At the HSE level, a neutral As-on-Al antisite (site 2 of 5) in Al5NAs4 (Cm) (50-atom cell) (remark: doubtful) shows a computed energy gap between occupied and unoccupied states of 0.400 eV. According to DD-RSH-CAM, the Ge_S defect in hexagonal gallium(II) sulfide (1 out of 16) has a computed energy gap between occupied and unoccupied states of 0.997 eV. According to r2SCAN+D3(BJ)-ATM, the Ge_Nb defect in B-niobium pentoxide (1 out of 8) has a computed energy gap between occupied and unoccupied states of 0.846 eV. At the GGA-PBEsol level, Sb substituting for Ge (site 2 of 7) in Y4Ge7 (P21) (1 in 28) shows a computed energy gap between occupied and unoccupied states of 0.000 eV. At the GGA-PBEsol level, the F_O defect (site 2 of 2) in Ca3RuO6 (R-3) (1 out of 24) shows a computed energy gap between occupied and unoccupied states of 0.000 eV. At the DFT-LDA level, the Nb_Mo defect in sodium hexachloromolybdate(III) (P-31c) (1 out of 4) shows a computed energy gap between occupied and unoccupied states of 0.000 eV. At the LDA+U level, the Ir_Ru defect in half-Heusler VRuSb (1 out of 8) shows a computed energy gap between occupied and unoccupied states of 0.000 eV. At the HSE level, the Mo_In defect in indium niobate (P2/c) (1 out of 4) shows a computed energy gap between occupied and unoccupied states of 2.193 eV, a M_tot per cell of 3 μ_B and a maximum local spin moment of 1.932 μ_B. According to HSE, the Te_Sb defect (next to 3 Al and 1 Ga) in ordered Ga0.25Al0.75Sb (Pmm2) (1 out of 16) has a computed energy gap between occupied and unoccupied states of 0.000 eV. According to optPBE-vdW, the Ga_Cd defect in ordered Cd0.25Hg0.75S0.25Te0.75 (R3m) (1 out of 4) has a computed energy gap between occupied and unoccupied states of 0.000 eV. At the GGA-PBEsol level, Mo substituting for Ge in stannite Cu2CdGeSe4 (I-42m) (1 in 5) shows a computed energy gap between occupied and unoccupied states of 0.000 eV. According to HSE, the I_Se defect (site 3 of 3) in Tl2SiSe3 (P-1) (5.56% I doping) has a computed energy gap between occupied and unoccupied states of 1.269 eV, a M_tot per cell of 1 μ_B and a maximum local spin moment of 0.247 μ_B. According to DFT-LDA, the Bi_Sn defect in ordered PbSnSe1.5Te0.5 (Pmmm) (1 out of 8) has a computed energy gap between occupied and unoccupied states of 0.000 eV. According to GGA-PBEsol, the v_Ge (q = 0) defect in La6SiGe2Se3 (C2/m) (simulation box of 36 atoms) has a computed energy gap between occupied and unoccupied states of 0.000 eV. According to r²SCAN, CdSn3Se4 (R-3m) has a computed energy gap between occupied and unoccupied states of 0.060 eV. According to PBEsol+D3, the S_N defect in C3N (Cmmm) (25% S doping) has a computed energy gap between occupied and unoccupied states of 0.000 eV. At the r²SCAN level, ordered Mg0.2Hg0.8S0.2Te0.8 (Imm2) shows a computed energy gap between occupied and unoccupied states of 0.000 eV. According to DFT-LDA, Pb substituting for In (site 2 of 2) in In4Al3Sb7 (Imm2) (1 in 8) has a computed energy gap between occupied and unoccupied states of 0.000 eV. At the DFT-LDA level, the Br_Te defect in chalcopyrite silver indium telluride (1 out of 16) shows a computed energy gap between occupied and unoccupied states of 0.000 eV. At the DFT-LDA level, a neutral vanadium-on-P antisite in VP2O7 (P1) (simulation box of 40 atoms) shows a computed energy gap between occupied and unoccupied states of 0.374 eV. According to DFT-LDA, cubic barium disilicide (remark: doubtful: the k-points may have missed a band edge, or a crossing of bands) has a computed energy gap between occupied and unoccupied states of 0.068 eV. According to r²SCAN, a neutral As vacancy (site 8 of 8) in Ga3Al5As8 (Pm) (32-atom cell) has a computed energy gap between occupied and unoccupied states of 0.000 eV. According to r²SCAN, the v_Fe (q = 0) defect in Ba3CaFe2O9 (P-3m1) (simulation box of 30 atoms) has a computed energy gap between occupied and unoccupied states of 0.000 eV. According to GGA-PBEsol, the Hf_Zr defect (next to 6 Te) in a sheet of ordered ZrSe0.5Te1.5 (1 out of 12) has a computed energy gap between occupied and unoccupied states of 0.000 eV. At the GW (G0W0@r2SCAN) level, the S_O defect (site 5 of 6) in MgZnSnO4 (Cm) (1 out of 16) shows a computed energy gap between occupied and unoccupied states of 1.661 eV. According to HSE, Ti substituting for Bi in rhombohedral BiAlO3 (R3c) (1 in 8) has a computed energy gap between occupied and unoccupied states of 2.877 eV, a M_tot per cell of 1 μ_B and a maximum local spin moment of 0.889 μ_B. At the DFT-LDA level, the Ge_As defect (next to 4 In) in In6GaP4As3 (Cm) (1 out of 9) shows a computed energy gap between occupied and unoccupied states of 0.000 eV. At the HSE level, a neutral Sb vacancy (site 5 of 7) in In2Al6AsSb7 (P3m1) (48-atom cell) shows a computed energy gap between occupied and unoccupied states of 0.000 eV. According to r²SCAN, Ga4NAs3 (Pm) has a computed energy gap between occupied and unoccupied states of 0.000 eV. According to HSE12s, a neutral As vacancy (8-fold site) in KBe4As3 (P4/mmm) (32-atom cell) has a computed energy gap between occupied and unoccupied states of 0.000 eV and a maximum local spin moment of 0.039 μ_B. At the ωB97X level, a neutral Se vacancy (site 1 of 3) in Ba2HfSe4 (P21/m) (28-atom cell) shows a computed energy gap between occupied and unoccupied states of 5.394 eV. According to optB88-vdW, In4NAs3 (P21) has a computed energy gap between occupied and unoccupied states of 0.000 eV.